First-principles data

r2SCAN+D3(BJ) run on WMo₃Se₄Te₄ (Cm, #8), ultrathin sheet, 3 layers thick finished: calculated VBM–CBM gap = 0.17 eV
PBEsol run on CsKZnSn (Amm2, #38), point defect Va_{Cs}×, 32-atom supercell (remark: doubtful: the moment doesn't fit the electron count, so bands are partly filled on this k-mesh) finished: net spin magnetic moment per cell = 0.748 Bohr magnetons, maximum local spin moment = 0.034 Bohr magnetons
r²SCAN run on Pt₃TeS₄Se, ultrathin sheet (remark: doubtful) finished: E_vac − E_VBM = 5.69 eV
EAM (force field) run on Ag₅CuAu₂ (Pmm2, #25) finished: average volume per atom = 16.4 Å^3/atom
r²SCAN run on Zr2CuAg3Si4 (C222) finished: density of states N(E) averaged over approximately E_F ± 0.4 eV = 0.280 states/eV per atom, excess enthalpy over a mechanical mixture of I4/mmm ZrCu₂Si₂ and I4/mmm ZrAg₂Si₂ = 23.10 meV atom⁻¹
PBEsol run on Rh₅NiS₈ (I4̄m2, #119), point defect Va_{S}× (next to 4 Rh), 28-atom supercell finished: density of states N(E) averaged over approximately E_F ± 0.4 eV = 0.606 states/eV per atom
r²SCAN run on ScFe2Pt9 (P4/mmm), Co substituting for Pt (site 4 of 4), 2.78% Co (remark: not the ground state) finished: density of states N(E) averaged over approximately E_F ± 0.4 eV = 0.628 states/eV per atom, spin polarisation near the Fermi level = -12.39 %, net spin magnetic moment per cell = 42.4 Bohr magnetons, maximum local spin moment = 3.642 Bohr magnetons
HSE03 run on La₂HfZrO₇ (Imma, #74), point defect Va_{Hf}×, 44-atom supercell finished: calculated max. energy gap near E_F = 3.208 eV, calculated E_LUMO − E_HOMO = 0.626 eV, net spin magnetic moment per cell = 4 Bohr magnetons, maximum local spin moment = 0.769 Bohr magnetons